Calculated properties

[at 0 K, r2SCAN] VO2F [No. 7]: largest component of the clamped Pockels tensor = 81.96 pm/V, clamped n³r along the optimal direction = 1009.5 pm/V, maximum clamped EO figure of merit n³r/ε_r (ε_r in the field direction) = 44.54 pm/V
[r2SCAN] HfZrO2Se2 [P4mm]: formation energy per atom = -2.63 eV per atom
[r2SCAN] Y3PaC2H4 [No. 164]: cell volume per atom = 13.7 Å3/atom
[HSE06] KCu2TaS4 [No. 40]: calculated band gap E_g = 3.00 eV